Simulation summary

| crystal | case | method | remark | result |
|---|---|---|---|---|
| aqueous-phase oxidation of the silicon–hydrogen bond in Si(OH)F2-H by peroxyacetic acid | 3 additional explicit water molecules, 1 M etchant, stepwise oxidation | ωB97M-V/SMD//B3LYP-D4 | this method missed its lab check; probably too high, as this functional overestimates saddles with a long O-O bond | Gibbs energy barrier at 25 °C (largest rise from the reactants or any minimum reached first) 85.0 kJ/mol; log10 of the Eyring rate per bond in s⁻¹ (25 °C, 1 mol/L of etchant) -2.1; log10 of the second-order Eyring rate constant per bond in L mol⁻¹ s⁻¹ (25 °C, dilute limit) -2.1 |
| aqueous-phase scission of the germanium–silicon bond in GeH(GeH3)(SiH3)-SiH3 (a molecular model for SiGe) by the HF2⁻ ion | 3 additional explicit water molecules, 1 M etchant, direct pathway without adduct formation | PBE0-D3(BJ)/SMD//B3LYP-D4 | this method missed its lab check; ωB97M-V's barriers for Ge and SiGe are far above those from measured etch rates | Gibbs energy barrier at 25 °C (largest rise from the reactants or any minimum reached first) 179.5 kJ/mol; log10 of the Eyring rate per bond in s⁻¹ (25 °C, 1 mol/L of etchant) -18.7 |
| H2PO4⁻-assisted hydrolysis of the Si–N bond in Si(NHSiH3)2(NH2)-NH2 (a silicon nitride cluster model) in aqueous solution | associative attack at 1 molar etchant, with 3 more water molecules included explicitly | ωB97M-V/SMD//B3LYP-D4 | this method missed its lab check; ωB97M-V's Si-N barriers are far below those from measured etch rates | Gibbs energy barrier at 25 °C (largest rise from the reactants or any minimum reached first) 50.3 kJ/mol; log10 of the Eyring rate per bond in s⁻¹ (25 °C, 1 mol/L of etchant) 4.0 |
| the aqueous cleavage of the B-O bond of B(OH)2-OSi(OH)3 (a cluster model of borosilicate glass) by HF with H3O⁺ | 3 further explicit waters, etchant at 1 mol/L, its parts already together, an alternative to the lowest path found, associative path | LC-ωPBE-D3(BJ)/SMD//B3LYP-D4 | this method missed its lab check | Gibbs energy barrier at 25 °C (largest rise from the reactants or any minimum reached first) 51.0 kJ/mol |
| the aqueous cleavage of the Si-O bond of Si(OH)3-OZr(OH)3 (a cluster model of a silicate of Zr) by acid hydrolysis with H3O⁺ | 3 further explicit waters, etchant at 1 mol/L, associative path | ωB97M-V/C-PCM//B3LYP-D4 | this method missed its lab check; the metal has fewer neighbors than in many solids, so may react far more easily than its film; the metal may hold too few waters; forms with a further bridge, which can be much lower, were left out | Gibbs energy barrier at 25 °C (largest rise from the reactants or any minimum reached first) 77.7 kJ/mol; log10 of the Eyring rate per bond in s⁻¹ (25 °C, 1 mol/L of etchant) -0.8 |
| reaction in which peracetic acid oxidizes the Si–Sn bond of the SiGeSn model cluster Si(OH)3–SnH3 in water | 3 additional explicit water molecules, 1 M etchant, single-step oxidation, alternative to the lowest pathway found | ωB97M-V/C-PCM//B3LYP-D4 | this method missed its lab check | Gibbs energy barrier at 25 °C (largest rise from the reactants or any minimum reached first) 105.5 kJ/mol |
| aqueous Si–N cleavage of the Si(NH2)3-NHSiF3 cluster model of SiN_x with water as the reactant and H3PO4 as the promoter | 3 additional explicit water molecules, 1 M etchant, associative pathway, not the lowest path found | LC-ωPBE-D3(BJ)/SMD//B3LYP-D4 | this method missed its lab check; ωB97M-V's Si-N barriers are far below those from measured etch rates | Gibbs energy barrier at 25 °C (largest rise from the reactants or any minimum reached first) 121.7 kJ/mol |
| aqueous cleavage of the Ge-Ge bond of Ge(GeH3)(OH)2-GeH3 (a cluster model of germanium) by two HF | 3 more waters included explicitly, 1 mol dm⁻³ etchant with its components already associated, proceeds associatively | PBE0-D3(BJ)/SMD//B3LYP-D4 | this method missed its lab check; a lower path may exist; ωB97M-V's barriers for Ge and SiGe are far above those from measured etch rates | Gibbs energy barrier at 25 °C (largest rise from the reactants or any minimum reached first) 145.1 kJ/mol; log10 of the Eyring rate per bond in s⁻¹ (25 °C, 1 mol/L of preassociated etchant) -12.6 |
| aqueous Si–F bond cleavage in Si(OH)3-F by H2O with the assistance of NH3 | 3 additional explicit water molecules, 1 M etchant, associative pathway, not the lowest path found | ωB97M-V/SMD//B3LYP-D4 | this method missed its lab check | Gibbs energy barrier at 25 °C (largest rise from the reactants or any minimum reached first) 37.3 kJ/mol |
| aqueous cleavage of the Si-O bond of Si(OH)3-OH by HF with HCl | 3 more waters included explicitly, 1 mol dm⁻³ etchant with its components already associated, proceeds associatively | ωB97M-V/C-PCM//B3LYP-D4 | this method missed its lab check | Gibbs energy barrier at 25 °C (largest rise from the reactants or any minimum reached first) 60.8 kJ/mol; log10 of the Eyring rate per bond in s⁻¹ (25 °C, 1 mol/L of preassociated etchant) 2.1 |
| Si–C bond cleavage in the SiC or SiCO cluster model Si(CH2SiH3)(OH)2-CH2SiH3 by HF in aqueous solution | 3 extra explicit H2O, [etchant] = 1 M, dissociative mechanism | ωB97M-V/SMD//B3LYP-D4 | this method missed its lab check | Gibbs energy barrier at 25 °C (largest rise from the reactants or any minimum reached first) 147.9 kJ/mol; log10 of the Eyring rate per bond in s⁻¹ (25 °C, 1 mol/L of etchant) -13.1; log10 of the second-order Eyring rate constant per bond in L mol⁻¹ s⁻¹ (25 °C, dilute limit) -13.1 |
| reaction in which solvent water hydrolyzes the Nb–N bond of a NbO(OH)2-NHNbO(OH)2 cluster mimicking an oxidized niobium nitride surface | hydrolysis pathway, in pure water, 3 extra water molecules treated explicitly | PBE0-D3(BJ)/SMD//B3LYP-D4 | this method missed its lab check; the metal has fewer neighbors than in many solids, so may react far more easily than its film; the metal may hold too few waters; ωB97M-V's barriers on metals are below measured ones; forms with a further bridge, which can be much lower, were left out | Gibbs energy barrier at 25 °C (largest rise from the reactants or any minimum reached first) 27.0 kJ/mol; log10 of the Eyring rate per bond in s⁻¹ (25 °C, in pure water) 8.1 |
| hydrolytic cleavage of the silicon–germanium bond of the SiGe model compound SiHF2-GeH3 by H2O in an aqueous medium | extra explicit H2O: 3, medium: pure water, mechanism: associative | ωB97M-V/SMD//B3LYP-D4 | this method missed its lab check; ωB97M-V's barriers for Ge and SiGe are far above those from measured etch rates | Gibbs energy barrier at 25 °C (largest rise from the reactants or any minimum reached first) 63.1 kJ/mol; log10 of the Eyring rate per bond in s⁻¹ (25 °C, in pure water) 1.7 |
| HF2⁻ attack on the germanium model cluster GeH(GeH3)F-H in water with cleavage of the Ge–H bond | 3 additional explicit water molecules, 1 M etchant, direct pathway without adduct formation | LC-ωPBE-D3(BJ)/SMD//B3LYP-D4 | this method missed its lab check; ωB97M-V's barriers for Ge and SiGe are far above those from measured etch rates | Gibbs energy barrier at 25 °C (largest rise from the reactants or any minimum reached first) 128.8 kJ/mol; log10 of the Eyring rate per bond in s⁻¹ (25 °C, 1 mol/L of etchant) -9.8 |
| aqueous-phase peroxyacetic acid oxidation of the Ge-H bond in a Ge(SiH3)3-H cluster representing SiGe | microsolvated by 3 additional waters, 1 mol/L etchant, concerted oxidation | PBE0-D3(BJ)/SMD//B3LYP-D4 | this method missed its lab check; B3LYP-D4 and ωB97M-V disagree, so the saddle may be misplaced; ωB97M-V's barriers for Ge and SiGe are far above those from measured etch rates | Gibbs energy barrier at 25 °C (largest rise from the reactants or any minimum reached first) 97.9 kJ/mol; log10 of the Eyring rate per bond in s⁻¹ (25 °C, 1 mol/L of etchant) -4.4 |
| aqueous cleavage of the Si-O bond of Si(CH2Cl)(OH)2-OSiH3 (a cluster model of a low-k film or a silane's monolayer) by OH⁻ | associative attack at 1 molar etchant, with 3 more water molecules included explicitly | r2SCAN-D4/SMD//B3LYP-D4 | this method missed its lab check | Gibbs energy barrier at 25 °C (largest rise from the reactants or any minimum reached first) 55.1 kJ/mol; log10 of the Eyring rate per bond in s⁻¹ (25 °C, 1 mol/L of etchant) 3.1 |
| the aqueous cleavage of the Ti-N bond of Ti(OH)3-NH2 (a cluster model of the oxidised surface of a nitride of Ti) by H3PO4 | 3 further explicit waters, etchant at 1 mol/L, an alternative to the lowest path found, a path on which the metal first binds the new group | ωB97M-V/SMD//B3LYP-D4 | this method missed its lab check; the metal has fewer neighbors than in many solids, so may react far more easily than its film; the metal may hold too few waters; ωB97M-V's barriers on metals are below measured ones | Gibbs energy barrier at 25 °C (largest rise from the reactants or any minimum reached first) 51.4 kJ/mol |
| aqueous cleavage of the B-O bond of B(OH)2-OSi(OH)3 (a cluster model of borosilicate glass) by water (helped by acetic acid) | 3 additional explicit water molecules, 1 M etchant, associative pathway, not the lowest path found | ωB97M-V/C-PCM//B3LYP-D4 | this method missed its lab check | Gibbs energy barrier at 25 °C (largest rise from the reactants or any minimum reached first) 61.1 kJ/mol |
| H2NCH2CH2NH2-assisted aqueous reaction Si(NH2)3-N(SiH3)2 + H2O (Si–N cleavage, silicon nitride cluster model) | associative attack at 1 molar etchant, with 3 more water molecules included explicitly | r2SCAN-D4/SMD//B3LYP-D4 | this method missed its lab check; probably overstates the barrier, as another protonated group would leave first; ωB97M-V's Si-N barriers are far below those from measured etch rates | Gibbs energy barrier at 25 °C (largest rise from the reactants or any minimum reached first, even off the path) 76.6 kJ/mol; log10 of the Eyring rate per bond in s⁻¹ (25 °C, 1 mol/L of etchant) -0.6 |
| the aqueous cleavage of the Si-O bond of Si(CH3)3-OSiH3 (a cluster model of a low-k organosilicate) by NH2OH (by its O) | 3 further explicit waters, etchant at 1 mol/L, associative path | PBE0-D3(BJ)/SMD//B3LYP-D4 | this method missed its lab check | Gibbs energy barrier at 25 °C (largest rise from the reactants or any minimum reached first) 113.8 kJ/mol; log10 of the Eyring rate per bond in s⁻¹ (25 °C, 1 mol/L of etchant) -7.1 |
| Si-N cleavage by F⁻(aq) + NH4⁺(aq) in Si(NH2)2(OH)-NHSiH3 (SiN cluster model) | associative mechanism, not the lowest pathway located, 3 additional explicit waters, preformed etchant complex at 1 mol/L | ωB97M-V/SMD//B3LYP-D4 | this method missed its lab check; ωB97M-V's Si-N barriers are far below those from measured etch rates | Gibbs energy barrier at 25 °C (largest rise from the reactants or any minimum reached first) 55.9 kJ/mol |
| water attack on the SiN_x model cluster Si(NHSiH3)2(NH2)-NHSiH3 in the aqueous phase with rupture of the Si–N bond | extra explicit H2O: 3, medium: pure water, mechanism: associative | r2SCAN-D4/SMD//B3LYP-D4 | this method missed its lab check; ωB97M-V's Si-N barriers are far below those from measured etch rates | Gibbs energy barrier at 25 °C (largest rise from the reactants or any minimum reached first) 74.7 kJ/mol; log10 of the Eyring rate per bond in s⁻¹ (25 °C, in pure water) -0.3 |
| the aqueous cleavage of the Si-H bond of Si(NH2)3-H (a cluster model of hydrogen-rich nitride or polysilazane) by OH⁻ | 3 further explicit waters, etchant at 1 mol/L, associative path | LC-ωPBE-D3(BJ)/SMD//B3LYP-D4 | this method missed its lab check | Gibbs energy barrier at 25 °C (largest rise from the reactants or any minimum reached first) 67.7 kJ/mol; log10 of the Eyring rate per bond in s⁻¹ (25 °C, 1 mol/L of etchant) 0.9 |
| aqueous-phase scission of the silicon–oxygen bond in SiF3-OSi(OH)3 (a molecular model for SiO2) by the HF2⁻ ion | 3 additional explicit water molecules, 1 M etchant, associative pathway, not the lowest path found | ωB97M-V/SMD//B3LYP-D4 | this method missed its lab check | Gibbs energy barrier at 25 °C (largest rise from the reactants or any minimum reached first) 24.8 kJ/mol |
| the aqueous cleavage of the Si-F bond of Si(OH)3-F by water | 3 further explicit waters, in pure water, associative path | PBE0-D3(BJ)/SMD//B3LYP-D4 | this method missed its lab check | Gibbs energy barrier at 25 °C (largest rise from the reactants or any minimum reached first) 74.8 kJ/mol; log10 of the Eyring rate per bond in s⁻¹ (25 °C, in pure water) -0.3 |
| the aqueous cleavage of the Si-Si bond of Si(SiH3)F2-SiH3 (a cluster model of silicon) by F⁻ with NH4⁺ | 3 further explicit waters, etchant at 1 mol/L, its parts already together, an alternative to the lowest path found, associative path | DLPNO-CCSD(T)/CBS//B3LYP-D4 plus ωB97M-V/SMD solvation | this method missed its lab check; rough, as a constrained structure stands in for a saddle | Gibbs energy barrier at 25 °C (largest rise from the reactants or any minimum reached first) 61.7 kJ/mol |
| aqueous-phase scission of the silicon–oxygen bond in Si(OH)F2-OSiH3 (a molecular model for SiO2) by HF | associative attack at 1 molar etchant, with 3 more water molecules included explicitly | LC-ωPBE-D3(BJ)/SMD//B3LYP-D4 | this method missed its lab check | Gibbs energy barrier at 25 °C (largest rise from the reactants or any minimum reached first) 38.4 kJ/mol; log10 of the Eyring rate per bond in s⁻¹ (25 °C, 1 mol/L of etchant) 6.1 |
| OH⁻ attack on the germanium model cluster GeH(GeH3)2-H in water with cleavage of the Ge–H bond | 1 further explicit water, etchant at 1 mol/L, an alternative to the lowest path found, direct path with no adduct | r2SCAN-D4/SMD//B3LYP-D4 | this method missed its lab check; with so few waters the separated reactants lie too high, so the etchant seems too reactive; ωB97M-V's barriers for Ge and SiGe are far above those from measured etch rates | Gibbs energy barrier at 25 °C (largest rise from the reactants or any minimum reached first) 98.7 kJ/mol |
| H2F3⁻-induced Si–O bond scission in Si(CH3)3–OSiH3 (low-k OSG cluster model) in aqueous solution | 3 additional explicit water molecules, 1 M etchant, direct pathway without adduct formation | ωB97M-V/C-PCM//B3LYP-D4 | this method missed its lab check | Gibbs energy barrier at 25 °C (largest rise from the reactants or any minimum reached first) 93.4 kJ/mol; log10 of the Eyring rate per bond in s⁻¹ (25 °C, 1 mol/L of etchant) -3.6 |
| oxidation of the Ge–H bond in the Ge cluster model Ge(GeH3)F2-H by H2O2 in aqueous solution | 3 additional explicit water molecules, 1 M etchant, stepwise oxidation | PBE0-D3(BJ)/SMD//B3LYP-D4 | this method missed its lab check; ωB97M-V's barriers for Ge and SiGe are far above those from measured etch rates | Gibbs energy barrier at 25 °C (largest rise from the reactants or any minimum reached first) 118.5 kJ/mol; log10 of the Eyring rate per bond in s⁻¹ (25 °C, 1 mol/L of etchant) -8.0 |
| B-O bond cleavage in B(OH)2-OSi(OH)3 (a borosilicate glass cluster model) by H3PO4 with H3O⁺ in aqueous solution | 3 more waters included explicitly, 1 mol dm⁻³ etchant with its components already associated, proceeds associatively | ωB97M-V/C-PCM//B3LYP-D4 | this method missed its lab check | Gibbs energy barrier at 25 °C (largest rise from the reactants or any minimum reached first) 61.3 kJ/mol; log10 of the Eyring rate per bond in s⁻¹ (25 °C, 1 mol/L of preassociated etchant) 2.1 |
| Si–O bond cleavage in SiF3-OB(OH)2 (a borosilicate glass cluster model) by H3PO4 in aqueous solution | associative attack at 1 molar etchant, with 3 more water molecules included explicitly | PBE0-D3(BJ)/SMD//B3LYP-D4 | this method missed its lab check; rough, as its top isn't a saddle | Gibbs energy barrier at 25 °C (largest rise from the reactants or any minimum reached first) 30.4 kJ/mol; log10 of the Eyring rate per bond in s⁻¹ (25 °C, 1 mol/L of etchant) 7.5 |